Relaxed structures from a DFT study of the reaction Al-N-H* + TiCl4 → Al-N-TiCl3* + HCl (next cycle's ligand exchange; following N-H* + AlMe3 → N-AlMe2* + CH4 and then N-AlMe2* + NH3 → N-AlMe(NH2)* + CH4 and then N-AlMe(NH2)* + NH3 → N-Al(NH2)2* + CH4; the grafted Al is bonded to one N and two NH2 of the surface) on β-Si3N4(0001) with 6.0 NH2 and 6.0 NH per nm²

They can include metastable forms, forms that only their symmetry keeps from distorting, and reference structures, such as a clean host or a free molecule. Many lattices were held, and may come from another functional. Learned potentials proposed many of the starting structures, and made any amorphous part.

A slab (1 Al, 4 Cl, 48 H, 71 N, 45 Si and 1 Ti atoms), relaxed in r2SCAN+rVV10 with the first 60 atoms held:
170
Lattice="13.1581 0 0 -6.5791 11.3953 0 0 0 27.5" pbc="T T F"
H 10.907 0.976 6
H 6.859 1.361 6
H 1.971 1.461 6
H 4.328 4.775 6
H 0.28 5.159 6
H 8.55 5.26 6
H -2.251 8.573 6
H 6.859 8.958 6
H 1.971 9.058 6
H 4.546 1.866 6.36
H -0.657 2.727 6.36
H 9.268 3.005 6.359
H -2.033 5.664 6.36
H 5.922 6.525 6.36
H 2.69 6.803 6.359
H 4.546 9.463 6.36
H -0.657 10.323 6.36
H -3.89 10.602 6.359
N 8.772 0 7.197
Si 10.487 0.212 7.197
Si 7.731 1.378 7.197
Si 1.52 2.207 7.197
N -0.203 2.392 7.197
N 4.609 2.426 7.197
N 8.752 2.779 7.197
N 2.193 3.798 7.197
Si 3.908 4.011 7.197
Si 1.152 5.177 7.197
Si 8.099 6.006 7.197
N -1.97 6.225 7.197
N 6.376 6.19 7.197
N 2.173 6.577 7.197
N -4.386 7.597 7.197
Si -2.672 7.809 7.197
Si 7.731 8.975 7.197
Si 1.52 9.804 7.197
N -0.203 9.989 7.197
N 4.609 10.023 7.197
N -4.406 10.375 7.197
N 4.386 0 8.649
N 10.985 1.02 8.649
N 1.97 1.372 8.649
N 6.782 1.406 8.649
Si 5.059 1.591 8.649
Si -1.152 2.42 8.649
Si 9.251 3.586 8.649
N -2.193 3.798 8.649
N 4.406 4.818 8.649
N 0.203 5.205 8.649
N 8.549 5.171 8.649
Si -1.52 5.39 8.649
Si 5.427 6.218 8.649
Si 2.672 7.384 8.649
N 4.386 7.597 8.649
N -2.173 8.617 8.649
N 1.97 8.969 8.649
N 6.782 9.003 8.649
Si 5.059 9.188 8.649
Si -1.152 10.017 8.649
Si -3.908 11.183 8.649
N 8.77 0.001 10.125
Si 10.491 0.204 10.096
Si 7.741 1.394 10.1
Si 1.505 2.204 10.102
N -0.217 2.399 10.091
N 4.614 2.405 10.093
N 8.754 2.802 10.098
N 2.19 3.796 10.131
Si 3.91 3.993 10.1
Si 1.154 5.185 10.103
Si 8.088 6.01 10.106
N -1.965 6.215 10.093
N 6.361 6.189 10.095
N 2.184 6.583 10.09
N -4.388 7.602 10.138
Si -2.665 7.801 10.107
Si 7.734 8.989 10.1
Si 1.51 9.805 10.093
N -0.216 9.972 10.102
N 4.608 10.011 10.094
N -4.395 10.386 10.095
N 10.98 1.026 11.532
Si 5.082 1.562 11.543
Si -1.167 2.42 11.548
Si 5.412 6.199 11.548
Si 2.678 7.388 11.542
N 1.98 8.968 11.536
N 6.778 9.022 11.548
N 1.959 1.365 11.552
N 6.799 1.413 11.551
Si 9.241 3.615 11.562
N -2.197 3.81 11.647
N 4.404 4.793 11.559
N 0.209 5.235 11.558
N 8.53 5.192 11.568
Si -1.514 5.398 11.562
N -2.171 8.591 11.573
Si 5.05 9.214 11.578
Si -1.135 9.975 11.582
Si -3.896 11.191 11.555
N 4.391 7.596 11.66
N -2.171 11.366 11.657
N -0.154 2.422 12.923
N 4.554 2.413 12.914
N 8.737 2.753 12.946
N 6.408 6.194 12.931
N -2.05 6.256 12.943
N 2.196 6.508 12.935
N -4.4 10.324 12.941
Si 10.503 0.236 12.998
Si 7.722 1.383 13.018
Si 1.537 2.2 13.014
Si 3.894 3.975 13.004
Si 1.138 5.153 13.019
Si 8.102 6.008 13.043
Si -2.71 7.828 13.04
Si 7.705 8.983 12.993
Si 1.617 9.834 12.982
N -0.096 9.966 12.967
N 4.545 10.053 12.961
N 8.789 0.033 13.163
N 2.188 3.792 13.157
N 8.727 7.616 13.208
H 4.142 1.785 13.605
H 9.505 2.685 13.618
H -0.484 3.106 13.608
H -2.443 5.617 13.636
H 2.995 6.377 13.554
H -3.626 10.233 13.604
H -0.429 10.663 13.64
H 5.939 6.655 13.703
H 2.066 7.987 14.329
N 10.916 1.19 14.379
N 6.715 1.28 14.414
N 2.114 1.394 14.422
N 0.138 5.089 14.417
N -2.28 8.744 14.433
N 2.339 8.973 14.37
N 6.636 9.22 14.412
H 11.885 1.436 14.525
H 6.019 2 14.548
N 4.358 4.754 14.471
N 8.641 5.204 14.462
H -0.532 5.834 14.547
H 1.91 0.419 14.573
H 8.373 4.242 14.608
H -1.301 8.931 14.6
Al 4.48 9.121 14.574
H 6.666 10.233 14.551
H 5.351 4.807 14.663
H 10.473 0.91 15.243
H 7.201 1.084 15.28
H 2.102 1.925 15.281
H 3.881 4.393 15.29
H 0.628 4.899 15.283
H 8.616 5.74 15.321
H 4.065 6.638 15.257
H -2.754 8.485 15.289
H 7.056 8.824 15.265
H 1.955 9.3 15.258
N 4.667 7.444 15.405
H 5.603 7.052 15.456
N 4.424 9.937 16.294
H 3.584 10.403 16.625
H 5.202 10.504 16.619
Cl 2.22 7.914 17.277
Cl 6.888 8.294 17.384
Ti 4.521 8.059 17.517
Cl 4.723 5.883 18.105
Cl 4.431 9.278 19.388

A slab (1 Al, 4 Cl, 48 H, 71 N, 45 Si and 1 Ti atoms), relaxed in r2SCAN+rVV10 with the first 60 atoms held:
170
Lattice="13.1581 0 0 -6.5791 11.3953 0 0 0 27.5" pbc="T T F"
H 10.907 0.976 6
H 6.859 1.361 6
H 1.971 1.461 6
H 4.328 4.775 6
H 0.28 5.159 6
H 8.55 5.26 6
H -2.251 8.573 6
H 6.859 8.958 6
H 1.971 9.058 6
H 4.546 1.866 6.36
H -0.657 2.727 6.36
H 9.268 3.005 6.359
H -2.033 5.664 6.36
H 5.922 6.525 6.36
H 2.69 6.803 6.359
H 4.546 9.463 6.36
H -0.657 10.323 6.36
H -3.89 10.602 6.359
N 8.772 0 7.197
Si 10.487 0.212 7.197
Si 7.731 1.378 7.197
Si 1.52 2.207 7.197
N -0.203 2.392 7.197
N 4.609 2.426 7.197
N 8.752 2.779 7.197
N 2.193 3.798 7.197
Si 3.908 4.011 7.197
Si 1.152 5.177 7.197
Si 8.099 6.006 7.197
N -1.97 6.225 7.197
N 6.376 6.19 7.197
N 2.173 6.577 7.197
N -4.386 7.597 7.197
Si -2.672 7.809 7.197
Si 7.731 8.975 7.197
Si 1.52 9.804 7.197
N -0.203 9.989 7.197
N 4.609 10.023 7.197
N -4.406 10.375 7.197
N 4.386 0 8.649
N 10.985 1.02 8.649
N 1.97 1.372 8.649
N 6.782 1.406 8.649
Si 5.059 1.591 8.649
Si -1.152 2.42 8.649
Si 9.251 3.586 8.649
N -2.193 3.798 8.649
N 4.406 4.818 8.649
N 0.203 5.205 8.649
N 8.549 5.171 8.649
Si -1.52 5.39 8.649
Si 5.427 6.218 8.649
Si 2.672 7.384 8.649
N 4.386 7.597 8.649
N -2.173 8.617 8.649
N 1.97 8.969 8.649
N 6.782 9.003 8.649
Si 5.059 9.188 8.649
Si -1.152 10.017 8.649
Si -3.908 11.183 8.649
N 8.774 -0.001 10.111
Si 10.492 0.204 10.095
Si 7.742 1.389 10.094
Si 1.505 2.206 10.097
N -0.22 2.396 10.094
N 4.613 2.409 10.086
N 8.759 2.798 10.104
N 2.188 3.797 10.123
Si 3.909 3.996 10.1
Si 1.155 5.188 10.102
Si 8.086 6.01 10.108
N -1.967 6.214 10.094
N 6.359 6.192 10.1
N 2.182 6.587 10.093
N -4.389 7.602 10.136
Si -2.667 7.8 10.105
Si 7.732 8.987 10.104
Si 1.51 9.806 10.093
N -0.215 9.967 10.101
N 4.617 10.014 10.101
N -4.397 10.383 10.092
N 10.97 1.025 11.542
N 1.957 1.363 11.537
N 6.796 1.393 11.532
Si 5.082 1.559 11.529
Si 2.676 7.394 11.548
N 1.979 8.974 11.541
Si -3.895 11.192 11.546
Si -1.166 2.415 11.554
Si 9.24 3.621 11.562
N 4.396 4.804 11.557
N 0.21 5.236 11.556
N 8.534 5.203 11.573
Si -1.51 5.396 11.559
Si 5.411 6.205 11.561
N -2.169 8.586 11.571
N 6.783 9.02 11.562
Si 5.056 9.212 11.586
Si -1.138 9.974 11.578
N -2.173 11.364 11.643
N -2.193 3.809 11.654
N 4.387 7.603 11.651
N -0.154 2.405 12.939
N 4.542 2.412 12.885
N 8.705 2.756 12.931
N -2.042 6.252 12.946
N 2.172 6.536 12.947
N -4.391 10.327 12.934
Si 10.471 0.203 12.987
Si 7.7 1.378 13.011
Si 1.551 2.202 12.997
Si 3.887 3.973 12.992
Si 1.14 5.164 13.018
Si 8.068 6.017 13.043
N 6.384 6.195 12.958
Si -2.707 7.824 13.035
Si 7.718 8.989 13.006
Si 1.596 9.825 12.988
N -0.114 9.959 12.973
N 4.576 10.055 12.984
N 8.769 0.028 13.119
N 2.179 3.799 13.13
N 8.734 7.609 13.206
H 4.12 1.789 13.578
H -0.454 3.122 13.607
H -2.392 5.599 13.644
H 2.95 6.443 13.598
H -3.622 10.255 13.603
H -0.436 10.676 13.633
H 9.03 3.176 13.794
H 5.894 6.649 13.755
H 11.971 1.274 14.345
N 6.679 1.297 14.378
N 2.207 1.406 14.376
H 10.535 1.982 14.433
N 0.141 5.068 14.414
N -2.277 8.735 14.431
N 2.319 9.051 14.43
H 1.93 0.446 14.521
N 10.974 1.062 14.454
H 5.963 2.001 14.476
N 4.318 4.69 14.496
N 8.583 5.203 14.48
N 6.719 9.21 14.483
H -0.52 5.805 14.609
H 1.995 8.093 14.556
H -1.304 8.961 14.583
Al 4.517 9.115 14.584
H 5.301 4.847 14.678
H 6.875 10.172 14.796
H 8.047 4.431 14.853
H 4.107 6.61 15.121
N 4.734 7.402 15.135
H 2.051 1.916 15.238
H 8.905 5.786 15.24
H 7.107 8.616 15.214
H 2.014 9.601 15.239
H 7.137 1.08 15.256
H 3.888 4.207 15.277
H 0.564 4.712 15.261
H -2.742 8.486 15.293
H 5.361 7.254 15.917
N 4.519 10.095 16.244
Cl 0.038 0.778 16.585
Cl 8.61 0.186 16.684
Ti 10.868 0.756 16.741
Cl 10.521 3.029 16.677
H 5.395 9.871 16.715
H 3.805 9.644 16.817
Cl 10.977 0.454 18.95

A slab (1 Al, 4 Cl, 48 H, 71 N, 45 Si and 1 Ti atoms), relaxed in r2SCAN+rVV10 with the first 60 atoms held:
170
Lattice="13.1581 0 0 -6.5791 11.3953 0 0 0 27.5" pbc="T T F"
H 10.907 0.976 6
H 6.859 1.361 6
H 1.971 1.461 6
H 4.328 4.775 6
H 0.28 5.159 6
H 8.55 5.26 6
H -2.251 8.573 6
H 6.859 8.958 6
H 1.971 9.058 6
H 4.546 1.866 6.36
H -0.657 2.727 6.36
H 9.268 3.005 6.359
H -2.033 5.664 6.36
H 5.922 6.525 6.36
H 2.69 6.803 6.359
H 4.546 9.463 6.36
H -0.657 10.323 6.36
H -3.89 10.602 6.359
N 8.772 0 7.197
Si 10.487 0.212 7.197
Si 7.731 1.378 7.197
Si 1.52 2.207 7.197
N -0.203 2.392 7.197
N 4.609 2.426 7.197
N 8.752 2.779 7.197
N 2.193 3.798 7.197
Si 3.908 4.011 7.197
Si 1.152 5.177 7.197
Si 8.099 6.006 7.197
N -1.97 6.225 7.197
N 6.376 6.19 7.197
N 2.173 6.577 7.197
N -4.386 7.597 7.197
Si -2.672 7.809 7.197
Si 7.731 8.975 7.197
Si 1.52 9.804 7.197
N -0.203 9.989 7.197
N 4.609 10.023 7.197
N -4.406 10.375 7.197
N 4.386 0 8.649
N 10.985 1.02 8.649
N 1.97 1.372 8.649
N 6.782 1.406 8.649
Si 5.059 1.591 8.649
Si -1.152 2.42 8.649
Si 9.251 3.586 8.649
N -2.193 3.798 8.649
N 4.406 4.818 8.649
N 0.203 5.205 8.649
N 8.549 5.171 8.649
Si -1.52 5.39 8.649
Si 5.427 6.218 8.649
Si 2.672 7.384 8.649
N 4.386 7.597 8.649
N -2.173 8.617 8.649
N 1.97 8.969 8.649
N 6.782 9.003 8.649
Si 5.059 9.188 8.649
Si -1.152 10.017 8.649
Si -3.908 11.183 8.649
N 8.774 0.002 10.118
Si 10.495 0.205 10.097
Si 7.741 1.391 10.096
Si 1.507 2.205 10.103
N -0.217 2.4 10.092
N 4.61 2.404 10.09
N 8.757 2.798 10.095
N 2.191 3.795 10.123
Si 3.912 3.996 10.107
Si 1.158 5.184 10.103
Si 8.086 6.013 10.101
N -1.96 6.213 10.097
N 6.36 6.194 10.098
N 2.183 6.587 10.094
N -4.386 7.604 10.135
Si -2.664 7.798 10.105
Si 7.733 8.989 10.097
Si 1.51 9.809 10.09
N -0.216 9.975 10.1
N 4.614 10.013 10.099
N -4.401 10.388 10.097
N 10.99 1.021 11.538
N 6.793 1.404 11.539
Si 5.074 1.555 11.536
Si 9.244 3.618 11.548
Si 2.677 7.396 11.546
N 1.981 8.978 11.537
N 6.778 9.009 11.546
N 1.95 1.366 11.556
Si -1.159 2.419 11.553
N 4.405 4.793 11.563
N 0.222 5.238 11.563
N 8.542 5.197 11.556
Si -1.499 5.396 11.563
Si 5.408 6.2 11.555
N -2.167 8.586 11.571
Si 5.053 9.213 11.584
Si -1.144 9.979 11.574
Si -3.915 11.189 11.565
N -2.192 3.808 11.654
N 4.388 7.603 11.652
N -2.188 11.359 11.654
N -0.148 2.438 12.935
N 4.559 2.397 12.905
N 8.709 2.763 12.926
N 6.418 6.219 12.929
Si 10.493 0.234 13.001
Si 7.706 1.38 13.01
Si 1.552 2.22 13.018
Si 3.926 3.967 13.036
Si 1.166 5.169 13.021
Si 8.101 5.997 13.031
N -2.021 6.25 12.952
N 2.189 6.545 12.953
Si -2.688 7.819 13.036
Si 7.71 8.937 12.982
Si 1.595 9.845 12.972
N -0.113 9.975 12.962
N 4.563 10.054 12.985
N -4.433 10.313 12.953
N 8.783 0.039 13.133
N 2.207 3.81 13.139
N 8.755 7.591 13.202
H 4.162 1.773 13.607
H 9.43 2.797 13.639
H -0.442 3.177 13.579
H -2.412 5.608 13.64
H 2.941 6.563 13.645
H -3.662 10.238 13.621
H -0.438 10.684 13.626
H 5.896 6.476 13.762
N 10.926 1.098 14.437
N 6.724 1.267 14.411
N 2.128 1.418 14.423
N 0.17 5.085 14.429
N -2.266 8.739 14.432
N 2.276 9.06 14.424
N 6.648 9.054 14.436
H 11.782 1.635 14.459
N 4.509 4.51 14.544
N 8.632 5.177 14.454
H 1.921 8.111 14.532
H 1.886 0.463 14.625
H 6.01 1.957 14.592
H 8.274 4.25 14.635
H 5.513 4.394 14.627
H -0.479 5.843 14.593
H -1.292 8.966 14.575
Al 4.42 9.067 14.559
H 6.726 10.037 14.702
H 4.296 5.46 14.851
H 10.202 1.465 15.04
N 4.388 7.344 15.204
H 7.08 8.528 15.196
H 1.945 9.602 15.23
H 7.18 0.952 15.259
H 2.271 1.98 15.25
H 0.669 4.843 15.277
H 8.646 5.735 15.298
H -2.701 8.441 15.296
H 5.187 7.124 15.793
H 3.596 7.193 15.827
H 4.464 11.156 15.819
N 4.583 10.19 16.164
H 5.548 10.098 16.475
Cl 1.995 11.276 16.942
Cl 2.024 8.108 17.855
Ti 3.523 9.763 17.872
Cl 5.312 8.412 18.352
Cl 3.725 10.96 19.705

A slab (1 Al, 3 Cl, 47 H, 71 N, 45 Si and 1 Ti atoms), relaxed in r2SCAN+rVV10 with the first 60 atoms held:
168
Lattice="13.1581 0 0 -6.5791 11.3953 0 0 0 27.5" pbc="T T F"
H 10.907 0.976 6
H 6.859 1.361 6
H 1.971 1.461 6
H 4.328 4.775 6
H 0.28 5.159 6
H 8.55 5.26 6
H -2.251 8.573 6
H 6.859 8.958 6
H 1.971 9.058 6
H 4.546 1.866 6.36
H -0.657 2.727 6.36
H 9.268 3.005 6.359
H -2.033 5.664 6.36
H 5.922 6.525 6.36
H 2.69 6.803 6.359
H 4.546 9.463 6.36
H -0.657 10.323 6.36
H -3.89 10.602 6.359
N 8.772 0 7.197
Si 10.487 0.212 7.197
Si 7.731 1.378 7.197
Si 1.52 2.207 7.197
N -0.203 2.392 7.197
N 4.609 2.426 7.197
N 8.752 2.779 7.197
N 2.193 3.798 7.197
Si 3.908 4.011 7.197
Si 1.152 5.177 7.197
Si 8.099 6.006 7.197
N -1.97 6.225 7.197
N 6.376 6.19 7.197
N 2.173 6.577 7.197
N -4.386 7.597 7.197
Si -2.672 7.809 7.197
Si 7.731 8.975 7.197
Si 1.52 9.804 7.197
N -0.203 9.989 7.197
N 4.609 10.023 7.197
N -4.406 10.375 7.197
N 4.386 0 8.649
N 10.985 1.02 8.649
N 1.97 1.372 8.649
N 6.782 1.406 8.649
Si 5.059 1.591 8.649
Si -1.152 2.42 8.649
Si 9.251 3.586 8.649
N -2.193 3.798 8.649
N 4.406 4.818 8.649
N 0.203 5.205 8.649
N 8.549 5.171 8.649
Si -1.52 5.39 8.649
Si 5.427 6.218 8.649
Si 2.672 7.384 8.649
N 4.386 7.597 8.649
N -2.173 8.617 8.649
N 1.97 8.969 8.649
N 6.782 9.003 8.649
Si 5.059 9.188 8.649
Si -1.152 10.017 8.649
Si -3.908 11.183 8.649
N 8.771 0.003 10.122
Si 10.491 0.206 10.097
Si 7.741 1.395 10.099
Si 1.506 2.204 10.104
N -0.216 2.399 10.091
N 4.613 2.406 10.091
N 8.756 2.8 10.097
N 2.192 3.796 10.132
Si 3.913 3.995 10.101
Si 1.155 5.185 10.105
Si 8.086 6.009 10.105
N -1.96 6.214 10.095
N 6.359 6.192 10.1
N 2.183 6.586 10.093
N -4.387 7.6 10.134
Si -2.665 7.798 10.105
Si 7.734 8.987 10.098
Si 1.508 9.809 10.092
N -0.217 9.976 10.099
N 4.609 10.013 10.091
N -4.401 10.388 10.096
N 10.983 1.025 11.535
N 6.794 1.414 11.548
Si 5.076 1.556 11.537
Si 2.671 7.396 11.547
N 1.974 8.977 11.538
N 6.778 9.013 11.545
N 1.954 1.369 11.557
Si -1.163 2.42 11.55
Si 9.245 3.613 11.56
N -2.193 3.809 11.647
N 4.411 4.794 11.56
N 0.216 5.229 11.562
N 8.533 5.189 11.563
Si -1.506 5.395 11.564
Si 5.413 6.206 11.559
N -2.172 8.589 11.569
Si 5.053 9.212 11.569
Si -1.147 9.979 11.573
Si -3.912 11.19 11.561
N 4.386 7.599 11.659
N -2.186 11.364 11.651
N -0.151 2.431 12.928
N 4.545 2.402 12.905
N 8.739 2.752 12.943
N 6.417 6.21 12.939
N -2.032 6.255 12.947
N 2.174 6.533 12.939
Si 10.499 0.23 12.997
Si 7.72 1.384 13.014
Si 1.54 2.211 13.02
Si 3.903 3.972 13
Si 1.145 5.164 13.028
Si 8.108 6.001 13.038
Si -2.7 7.824 13.036
Si 7.704 8.959 12.992
Si 1.589 9.844 12.977
N -0.119 9.981 12.957
N 4.544 10.048 12.95
N -4.424 10.322 12.95
N 8.785 0.035 13.15
N 2.199 3.804 13.17
N 8.742 7.605 13.195
H 4.132 1.778 13.598
H 9.507 2.676 13.614
H -0.487 3.11 13.613
H -2.425 5.618 13.642
H -3.648 10.232 13.612
H -0.451 10.678 13.629
H 2.901 6.537 13.652
H 5.969 6.627 13.752
N 10.918 1.173 14.384
N 6.717 1.274 14.413
N 2.115 1.403 14.428
N 0.158 5.095 14.437
N -2.279 8.743 14.431
N 2.27 9.039 14.402
N 6.636 9.11 14.424
H 11.894 1.407 14.512
N 4.461 4.698 14.465
N 8.652 5.193 14.454
H 1.97 8.07 14.493
Al 4.461 9.059 14.508
H 1.894 0.431 14.579
H 6.016 1.989 14.552
H 8.387 4.226 14.583
H 5.463 4.65 14.62
H -0.502 5.847 14.583
H -1.302 8.943 14.594
H 6.717 10.089 14.702
H 4.39 6.356 14.876
H 10.506 0.852 15.25
N 4.446 7.346 15.208
H 6.989 8.57 15.22
H 7.207 1.076 15.277
H 2.114 1.937 15.287
H 3.989 4.381 15.306
H 0.658 4.889 15.293
H 8.573 5.718 15.317
H -2.742 8.461 15.286
H 1.954 9.498 15.256
N 4.485 9.768 16.265
H 5.31 10.239 16.62
H 3.679 10.232 16.666
Ti 4.441 7.633 16.989
Cl 4.334 5.472 17.702
Cl 6.615 8.041 17.659
Cl 2.326 8.216 17.708

A slab (1 Al, 3 Cl, 47 H, 71 N, 45 Si and 1 Ti atoms), relaxed in r2SCAN+rVV10 with the first 60 atoms held:
168
Lattice="13.1581 0 0 -6.5791 11.3953 0 0 0 27.5" pbc="T T F"
H 10.907 0.976 6
H 6.859 1.361 6
H 1.971 1.461 6
H 4.328 4.775 6
H 0.28 5.159 6
H 8.55 5.26 6
H -2.251 8.573 6
H 6.859 8.958 6
H 1.971 9.058 6
H 4.546 1.866 6.36
H -0.657 2.727 6.36
H 9.268 3.005 6.359
H -2.033 5.664 6.36
H 5.922 6.525 6.36
H 2.69 6.803 6.359
H 4.546 9.463 6.36
H -0.657 10.323 6.36
H -3.89 10.602 6.359
N 8.772 0 7.197
Si 10.487 0.212 7.197
Si 7.731 1.378 7.197
Si 1.52 2.207 7.197
N -0.203 2.392 7.197
N 4.609 2.426 7.197
N 8.752 2.779 7.197
N 2.193 3.798 7.197
Si 3.908 4.011 7.197
Si 1.152 5.177 7.197
Si 8.099 6.006 7.197
N -1.97 6.225 7.197
N 6.376 6.19 7.197
N 2.173 6.577 7.197
N -4.386 7.597 7.197
Si -2.672 7.809 7.197
Si 7.731 8.975 7.197
Si 1.52 9.804 7.197
N -0.203 9.989 7.197
N 4.609 10.023 7.197
N -4.406 10.375 7.197
N 4.386 0 8.649
N 10.985 1.02 8.649
N 1.97 1.372 8.649
N 6.782 1.406 8.649
Si 5.059 1.591 8.649
Si -1.152 2.42 8.649
Si 9.251 3.586 8.649
N -2.193 3.798 8.649
N 4.406 4.818 8.649
N 0.203 5.205 8.649
N 8.549 5.171 8.649
Si -1.52 5.39 8.649
Si 5.427 6.218 8.649
Si 2.672 7.384 8.649
N 4.386 7.597 8.649
N -2.173 8.617 8.649
N 1.97 8.969 8.649
N 6.782 9.003 8.649
Si 5.059 9.188 8.649
Si -1.152 10.017 8.649
Si -3.908 11.183 8.649
N 8.771 0.003 10.121
Si 10.491 0.206 10.097
Si 7.741 1.395 10.099
Si 1.506 2.204 10.104
N -0.216 2.399 10.091
N 4.612 2.406 10.091
N 8.756 2.8 10.097
N 2.193 3.796 10.132
Si 3.913 3.995 10.101
Si 1.156 5.185 10.104
Si 8.086 6.009 10.104
N -1.961 6.214 10.095
N 6.359 6.192 10.1
N 2.183 6.586 10.094
N -4.387 7.601 10.133
Si -2.665 7.798 10.105
Si 7.734 8.987 10.098
Si 1.509 9.809 10.092
N -0.217 9.977 10.099
N 4.609 10.013 10.091
N -4.402 10.388 10.096
N 10.983 1.025 11.535
N 6.794 1.413 11.547
Si 5.075 1.556 11.538
Si 2.671 7.396 11.548
N 1.975 8.977 11.538
N 6.778 9.012 11.545
N 1.954 1.369 11.558
Si -1.163 2.42 11.55
Si 9.244 3.613 11.559
N -2.194 3.809 11.648
N 4.41 4.794 11.56
N 0.216 5.228 11.561
N 8.534 5.189 11.561
Si -1.506 5.395 11.563
Si 5.414 6.205 11.56
N -2.172 8.59 11.568
Si 5.053 9.212 11.57
Si -1.147 9.98 11.572
Si -3.912 11.19 11.561
N 4.386 7.599 11.661
N -2.187 11.364 11.651
N -0.152 2.43 12.928
N 4.546 2.403 12.906
N 8.735 2.755 12.944
N 6.418 6.206 12.94
N -2.03 6.255 12.946
N 2.173 6.533 12.94
Si 10.5 0.231 12.997
Si 7.719 1.384 13.013
Si 1.54 2.211 13.02
Si 3.904 3.972 13
Si 1.144 5.163 13.028
Si 8.11 6 13.037
Si -2.698 7.824 13.035
Si 7.704 8.957 12.991
Si 1.589 9.845 12.976
N -0.119 9.982 12.957
N 4.546 10.049 12.951
N -4.425 10.322 12.951
N 8.785 0.036 13.149
N 2.199 3.804 13.169
N 8.744 7.604 13.194
H 4.134 1.778 13.6
H 9.502 2.682 13.617
H -0.488 3.109 13.614
H -2.424 5.617 13.639
H -3.649 10.232 13.612
H -0.451 10.68 13.628
H 2.899 6.537 13.653
H 5.97 6.621 13.754
N 10.917 1.174 14.384
N 6.718 1.272 14.414
N 2.114 1.403 14.429
N 0.156 5.092 14.435
N -2.28 8.744 14.43
N 2.27 9.04 14.401
N 6.635 9.1 14.425
H 11.891 1.406 14.521
N 4.461 4.699 14.465
N 8.66 5.197 14.452
H 1.972 8.07 14.488
Al 4.459 9.058 14.508
H 1.893 0.431 14.578
H 6.019 1.987 14.562
H 8.388 4.236 14.604
H 5.462 4.649 14.62
H -0.504 5.843 14.583
H -1.303 8.946 14.594
H 6.718 10.077 14.71
H 4.384 6.355 14.882
H 10.495 0.861 15.249
N 4.433 7.346 15.214
H 6.987 8.554 15.216
H 7.206 1.059 15.275
H 2.11 1.935 15.288
H 3.986 4.382 15.306
H 0.656 4.882 15.291
H 8.624 5.737 15.307
H -2.743 8.463 15.285
H 1.953 9.495 15.257
N 4.491 9.769 16.265
H 5.321 10.229 16.62
H 3.69 10.243 16.665
Ti 4.419 7.637 16.995
Cl 4.254 5.479 17.709
Cl 6.592 8.014 17.676
Cl 2.315 8.261 17.719
